crystal & space group & case & theory & remark & ²⁷Al isotropic hyperfine coupling constant [MHz] & ²⁷Al dipolar hyperfine coupling b (A$_∥$ = a$_{iso}$ + 2b) [MHz] \\
\hline
wurtzite AlN & P63mc & Ca on Al's site next to Ga on Al's site, charge +1, spin 1, about C1 symmetry, nucleus: Al with 4 N at 1.85 to 1.90 Å, 1.9 Å from the atom with the most spin & PBEsol on HSE06 geometries & the isotropic part lacks core polarization & -9.68 & 0.23 \\
corundum (Al$_2$O$_3$) & - & nickel-for-aluminum substitution, charge -1, spin 1, about C3 symmetry, nucleus: Al with 6 O at 1.83 to 2.01 Å, 2.76 Å from the atom with the most spin, mean of 3 alike & DD-PBE0 on HSE06 geometries & the isotropic part lacks core polarization & -1.38 & 0.88 \\